Task: estimate the HSE06 result for a thin film exposing the (110) face of ZrTaC (thickness ≈ 9 Å, indices referred to the ordered cell, Ge substituted for the outermost C).
Answer: density of states within about 0.2 eV of the Fermi energy 0.511 states/eV per atom

Task: estimate the PBEsol result for Ti4WRu3 (110) [P4/mmm] (slab thickness = 6.5 Å).
Answer: density of states within about 0.2 eV of the Fermi energy 1.107 states/eV per atom

Task: estimate the HSE06 result for Zr2Pd3NiAl2 (11-20) [P3m1] (slab thickness = 6.3 Å).
Answer: density of states within about 0.2 eV of the Fermi energy 0.630 states/eV per atom

Task: estimate the PBEsol result for BaAg2BSe4 (100) [I-42m] (slab thickness = 10.2 Å).
Answer: density of states within about 0.2 eV of the Fermi energy 0.399 states/eV per atom